Computed values

the second transition state in the aqueous cleavage of the In-Sb bond of InCl2(H2O)-SbH2 (a cluster model of InSb) by acid hydrolysis with H3O⁺, 3 further explicit waters, etchant at 1 mol/L, hydrolysis; at this point: In-Sb breaks by ωB97M-V/SMD//B3LYP-D4 -> WBI of the In–Sb bond to the leaving group 0.14, intrinsic atomic orbital partial charge on the central indium atom 1.32 e, intrinsic atomic orbital (IAO) charge of the departing antimony 0.38 e